Simulation summary

A defect pair of a hydrogen interstitial defect and a tantalum atom occupying a hafnium lattice site in monoclinic HfO2 in P2_1/c (C1 geometry, q = -1) was studied in HSE06 at r2SCAN's lattice, where its bond length H-Ta (at the defect) equals 1.796 Å. Migration of the hydrogen interstitial in Ti3SiC2 in P6_3/mmc (highest-energy TS for 3D migration, H neighbors: 1 C) was studied in r2SCAN, where its Bader charge of H equals -0.22 e and its Bader volume of H equals 2.7 Å³. Within r2SCAN, Zn_Ru at the Σ3 (111)[1-10] STGB in CsCl-type RuAl (0.62 nm² per solute atom) (remark: not checked against measurements) is found to have a segregation energy from a substitutional site in bulk RuAl (negative if bound) (most stable site) of -0.08 eV. Within rev-vdW-DF2, the band of the torsion of OH bonded to Si (mixed with the Hf-C stretch of CH3 bonded to Hf; one mode per cell) at the reacting site after the step O-H* + Hf(MeCp)2Me(OMe) → O-Hf(MeCp)2Me* + MeOH on hydroxylated α-cristobalite SiO2(101) (single silanols, 4.9 OH/nm²) (1.6 nm² surface cell) (remark: such values missed their lab check in r2SCAN+rVV10; the product may have lower forms) is found to have a harmonic wavenumber of 474 cm-1. Within PBEsol ΔSCF on r2SCAN+rVV10 geometries, a Cl atom (bonded to W, and to Si of the surface; one of 3 alike) of intact adsorbed WCl5 on bare CoSi2(111), ending in a Si-Co-Si trilayer (coverage 0.91 per nm²) (remark: not checked against measurements; may be in another magnetic state; at best metastable, as a reacted form is lower) is found to have a core-level Cl 2p3/2 binding-energy shift (relative to Cl bonded to H in gaseous HCl, after adding the adsorbate-free surface's work function) of -3.29 eV. An ordered monolayer of the carboxylic acid C13H26O2 (R-COOH → RCOO* + ½ H2, R = dodecyl) on pristine (0001) facet of Ti (grafting density 3.85 molecules/nm², 2 per simulation cell) was studied in rev-vdW-DF2 (remark: this kind of calculation missed its lab check; r2SCAN+rVV10's magnetism here may be an artefact; such tilts were far too large; a carboxylate has bent over, and binds through its carbon too; without spin, though the layer may be magnetic), where its mean tilt of the tails from the surface normal equals 46.5 degrees. gaseous YBr3 (name: yttrium tribromide) was studied in binary-encounter-Bethe (BEB) theory on G0W0 levels//ωB97X-D3(BJ) (remark: not checked against measurements), where its electron-impact ionization rate coefficient (Maxwellian electrons, kT = 2 eV) equals 5.8e-16 m³/s, its electron-impact ionization rate coefficient (Maxwellian electrons, kT = 3 eV) equals 5e-15 m³/s, its electron-impact ionization rate coefficient (Maxwellian electrons, kT = 5 eV) equals 3.1e-14 m³/s and its electron-impact ionization rate coefficient (Maxwellian electrons, kT = 10 eV) equals 1.4e-13 m³/s. Within r2SCAN, one I atom captured by the Al monovacancy in RhAl in Pm-3m (I with 8 Rh and 6 Al neighbors, incl. vacancy formation, μ_I from HI with H2 released, μ_Al from pure Al) (remark: not checked against measurements) is found to have a solution energy (without zero-point energy) of 7.25 eV and a solution energy (with zero-point energy) of 7.27 eV. An ordered monolayer of the alkyne C8H6 (R-C≡CH → RCC* + ½ H2, R = phenyl) on pristine (111) facet of Au (grafting density 3.92 molecules/nm², 2 per simulation cell) was studied in rev-vdW-DF2 (remark: this kind of calculation missed its lab check; such tilts were far too large; without the herringbone reconstruction), where its mean tilt of the tails from the surface normal equals 36 degrees. the tetragonal (P42/nmc) phase of Hf0.5Zr0.5O2 doped with Mg on 6.25% of cation sites, with 3.12% of the O sites vacant for charge compensation (polar-phase (001) in-plane lattice, ε∥ = 0%, this phase in its lowest-energy epitaxial orientation, single quasirandom Hf15Zr15Mg2O62 supercell) was studied in LDA (remark: the same calculation in r2SCAN+rVV10 missed its lab check), where its energy relative to the polar Pca21 film equals -2.5 meV per formula unit. La-substituted ZnO in the zinc blende structure, 4.17% of cation sites, charge-balanced by empty cation sites (2.08% of cation sites) (cell and ions relaxed to zero stress, single Zn45La2O48 SQS cell) was studied in PBEsol (remark: not checked against measurements), where its lattice constant a equals 4.567 Å. N_O with added H near the a-Al2O3/a-InGaZn4O7 interface (z = 2.2 Å into amorphous InGaZn4O7, with z = 0 at interface 1) was studied in HSE06 (remark: one site in one model; the passivant doesn't stay bonded at the defect; its depth differs with its charge), where its net spin moment (charge state +6) equals 0.00 μB. An ordered monolayer of the phosphonic acid C11H26NO3P (R-PO(OH)2 → RPO3H* + ½ H2, R = 11-aminoundecyl) on clean (100) facet of TiN was studied in r2SCAN+rVV10 on rev-vdW-DF2 geometries (remark: not checked against measurements; a small difference, which magnifies errors), where its reaction energy per added molecule (on going from 3.20 to 3.74 per nm², negative if favourable) equals -5.0 eV and its reaction energy per added molecule (on going from 3.74 to 4.48 per nm², negative if favourable) equals -4.7 eV. Within PBEsol, a lone F ad-atom directly on InP(110), with no layer in between (remark: not checked against measurements) is found to have an adsorption energy from the free atom (negative if bound) of -3.565 eV. A titanium atom occupying a zirconium lattice site in monoclinic ZrO2 (charge -1, spin 1/2, about C1 symmetry, nucleus: O with 3 Zr at 2.13 to 2.23 Å and 1 Ti at 2.18 Å, 2.18 Å from the atom with the most spin) was studied in r2SCAN on HSE06 geometries, where its net spin on the atom (in its Voronoi cell) equals 0.016 electrons. Within ωB97M-V/SMD//B3LYP-D4, the intermediate in the aqueous cleavage of the Si-C bond of Si(OH)3-CH3 (a cluster model of a low-k organosilicate) by HF (4 further explicit waters, etchant at 1 mol/L, associative path; at this point: adduct) is found to have a Si-C Wiberg bond order (bond to the leaving group) of 0.78, an intrinsic atomic orbital charge on the central Si of 1.84 e, an intrinsic atomic orbital charge on the leaving C of -0.93 e and a Si-F Wiberg bond order (new bond) of 0.50. The etch step (*Si)(*SiH)2Si(OH) + OH(g) → (*SiH)2Si(OH)2 + *Si• (OH• breaking the Si-Si back bond) on H-terminated Si(110) with one H per top-layer Si atom (1.25 nm² supercell) was studied in r2SCAN+rVV10 (remark: not checked against measurements), where its reaction energy (from the separated reactants to the product) equals -2.52 eV. Within r2SCAN ΔSCF on r2SCAN+rVV10 geometries, an O atom (in O3Ru; bonded to Ru, and to Si of the surface) of reacted RuO4 (split into ORu (on Ge and Si), 2 × O (on Ge and Si) and O (on Si)) on pristine Si0.5Ge0.5(100) with buckled dimers in a p(2×2) arrangement (at a coverage of 0.82/nm²) (remark: not checked against measurements; one random arrangement of the alloy; other products may be lower) is found to have a core-level O 1s binding-energy shift (relative to O bonded to Ru in gaseous RuO4) of -5.18 eV, an initial-state part of the O 1s shift (relative to O bonded to Ru in gaseous RuO4) of -3.21 eV and a final-state (screening) part of the O 1s shift (relative to O bonded to Ru in gaseous RuO4) of -1.97 eV. *CH3CH2I → *CH3CHI + *H on CH2CHCH2*-precovered Ir(111), 2.9 CH2CHCH2* nm⁻² (supercell area of 1.03 nm²) was studied in optB88-vdW//rev-vdW-DF2 (remark: the same calculation in rev-vdW-DF2 missed its lab check on clean surfaces' barriers; the layer rearranges into a higher form than its reference, and a lower one may exist), where its activation barrier from the adsorbed reactant equals 1.11 eV, its reverse activation barrier from the separately adsorbed products equals 1.14 eV and its energy of the transition state less that on the clean surface, both relative to the gas equals 0.61 eV. A Cl atom (bonded to Hf; one of 3 alike) of intact adsorbed HfCl4 on bixbyite In2O3 exposing an adsorbate-free (111) plane (at a coverage of 0.56/nm²) was studied in HSE06 ΔSCF on r2SCAN+rVV10 geometries (remark: its lab check passed, but had no case like this; partly dissociated, with a bond stretched by over 18%; at best metastable, as a reacted form is lower), where its core-level Cl 2p3/2 binding energy (from the vacuum level of the adsorbate-free surface, calibrated to one measured line) equals 203.82 eV. Within rev-vdW-DF2, the band of the C-H stretch of CH2 bonded to C and three Ru (the lower in wavenumber of 2 such; one mode per cell) at the reacting site after the step ZnEt* → Zn* + Et* (earlier: ZnEt2 dissociates at its bond to Et) on pristine Ru(0001) slab (1.0 nm² surface cell) (remark: not checked against measurements; the product may have lower forms) is found to have an infrared intensity (per cell, field normal to the surface) of 1.5 km/mol. A defect pair of an aluminum monovacancy and a calcium atom occupying an aluminum lattice site in wurtzite AlN in P6_3mc (spin-polarized, total moment 2 μB at charge state -2 and 1 μB at charge state -3, not the lowest-energy structure but a metastable one at charge state -2) was studied in HISS + one-dimensional multiphonon theory with HSE06 coupling (remark: the pair isn't bound at some charges; from an extrapolated curve; other routes probably dominate; such values missed their lab check badly, and real capture can be far faster), where its direct multiphonon capture cross-section at 300 K (hole capture at charge -3) equals 5.1e-23 cm². Within r2SCAN with semicore states, an O atom (bonded to 4 Ga at 1.86 to 2.27 Å) in a-InGaZnO (In:Ga:Zn = 1:4:1) (quenched sample no. 4, free of defects) (remark: such values missed their lab check; a learned potential made the glass) is found to have a quadrupole coupling C_Q of ¹⁷O of -3.49 MHz. [NiF4(H2O)2]⁻ in aqueous solution (octahedral, spin multiplicity 2) was studied in ωB97M-V/SMD//B3LYP-D4 with no outer waters, where its lowest Wiberg bond order from Ni to F equals 0.37, its highest Wiberg bond order from Ni to F equals 0.38 and its Wiberg bond order from Ni to water equals 0.16.